Calculated properties

When the Ti_Zr–Si_Zr complex in monoclinic zirconium(IV) oxide (charge -1, spin 1/2, about C1 symmetry, nucleus: O with 1 Ti at 2.01 Å and 2 Zr at 2.08 to 2.12 Å, 2.01 Å from the atom with the most spin) is calculated with PBEsol on HSE06 geometries, the isotropic ¹⁷O hyperfine coupling a is 4.80 MHz, the axial ¹⁷O hyperfine coupling b (A∥ = a + 2b) is -1.98 MHz, the quadrupole coupling eQVzz/h of ¹⁷O is -1.15 MHz and the net spin on the atom (in its Voronoi cell) is 0.010 electrons.
When Rh_Mg in rocksalt magnesium monoxide (charge +1, atom: O with 1 Rh at 2.08 Å and 5 Mg at 2.12 to 2.15 Å, 2.1 Å from the defect) is calculated with DFT-r2SCAN, the Bader charge of O (ground state) is -1.47 e and the change in the Bader charge of O (from the perfect crystal) is 0.20 e.
When a free-standing 0.45 nm diameter [001] nanowire of tetragonal diplatinum silicide (Pt2Si) (I4/mmm) (6 atoms per repeat, as Pt4Si2) is calculated with PBEsol on rescaled r2SCAN geometries (remark: this method missed its lab check on elements' work functions; partly reconstructed from the ideal cut; counted from a Fermi level inside its gap), the work function is 4.68 eV.
We ran rev-vdW-DF2 on H2O* → OH* + H* on Ru(0001) at a p-cymene precoverage of 0.6 nm⁻² (1.59 nm² cell, cymene: p-cymene) (remark: not checked against measurements) and found that its reaction energy (each species adsorbed separately) is -0.47 eV.
We ran optB88-vdW//rev-vdW-DF2 on the dissociation of adsorbed CH2CCH2 into adsorbed CH2CCH and H on the Hf/N-terminated HfN(100) surface (remark: not checked against measurements) and found that its reaction energy (each species adsorbed separately) is 0.13 eV.
We ran r2SCAN with a full core hole on a random O atom in amorphous In-Zn oxide (In:Zn = 2:1) (defect-free) (remark: such values missed their lab check; a learned potential made the glass) and found that its centroid of the O K-edge absorption (over 528 to 548 eV, with 1 eV broadening, calibrated to ZnO's measured peak, mean over the 9 sites where it's bonded to 4 In) is 538.26 eV and its centroid of the O K-edge absorption (over 528 to 548 eV, with 1 eV broadening, calibrated to ZnO's measured peak, mean over the 4 sites where it's bonded to 1 In and 3 Zn) is 538.52 eV.
We ran r2SCAN+rVV10 on polar orthorhombic (Pca21) Hf0.5Zr0.5O2 with Er on 6.25% of the cation sites and compensating vacancies on 1.56% of the O sites ((111) film at 0% biaxial strain, one quasi-random Hf15Zr15Er2O63 cell, uniform polarization reversal through the tetragonal structure) and found that its mean travel of the anions relative to the cations is 0.537 Å and its effective charge of an anion over its travel is -1.96 e.
When the Hf_Al–C_N complex in wurtzite aluminium nitride (charge -1, spin 1/2, about Cs symmetry, nucleus: Al with 4 N at 1.85 to 1.90 Å, 5.32 Å from the atom with the most spin, mean of 2 alike) is calculated with r2SCAN on HSE06 geometries, the net spin on the atom (in its Voronoi cell) is 0.007 electrons.
When the Sn_Ga–Mn_Ga complex in hexagonal gallium mononitride (net spin 3 μB at charge +2 and 4 μB at charge +1) is calculated with DD-r2SCAN (remark: the pair isn't bound at some charges), the transition level above valence band (+2/+1) is 0.60 eV and the transition level below conduction band (+2/+1) is 3.09 eV.
When a substitutional H on an O site in amorphous indium tantalum oxide (In/Ta = 5/1) is calculated with DFT-HSE06 (remark: a learned potential made the glass; not checked against measurements; leaves out levels buried in the valence band), the standard deviation over sites of the filled Kohn-Sham defect level (charge -1) is 0.20 eV.
We ran DFT-HSE06 on an O atom (bonded to 2 Ge at 1.72 to 1.79 Å with an angle of 136°; 4.2 Å from the defect's centre; 1.5 Å into the amorphous GeO2 from the interface) at interstitial H (charge -1; 3.9 Å into the amorphous GeO2 from the interface) in a stack of GeO2 on Ge(001) (remark: one small model of the interface; a bond of the stack has broken) and found that its intrinsic-atomic-orbital (IAO) charge of O (ground state) is -0.84 e.
We ran PBE0-D3(BJ)/SMD//B3LYP-D4 on the aqueous cleavage of the Ge-Si bond of GeH2(OH)-SiH3 (a cluster model of SiGe) by HF with H3O⁺ (3 further explicit waters, etchant at 1 mol/L, its parts already together, direct path with no adduct) (remark: this method missed its lab check; ωB97M-V's barriers for Ge and SiGe are far above those from measured etch rates) and found that its Gibbs energy barrier at 25 °C (largest rise from the reactants or any minimum reached first) is 165.8 kJ/mol and its log10 of the Eyring rate per bond in s⁻¹ (25 °C, 1 mol/L of preassociated etchant) is -16.2.